[DFT-PBEsol] Ti3FeS6 [P-31c, No. 163], neutral point defect Fe_{i}, 40-atom cell, μi = μi(pure element): formation energy = 0.1 eV
[vdW-DF2] W3GeSi5 [Fmm2], neutral Ge-on-W antisite (next to 3 Ge and 7 Si), 27-atom cell: density of states within about 0.4 eV of the Fermi level = 0.230 states/eV per atom
[DFT-HSE06] MgZn7Se2Te6 [P1, No. 1], neutral point defect Te_{i}, 32-atom simulation cell: largest shift of a host atom = 1.421 Å
[DFT-r2SCAN] IrBiO4, thin (001)-oriented layer, thickness t ≈ 7 Å (ordered-cell indices), P substitution at the outermost Bi sites: ionization potential = 7.3 eV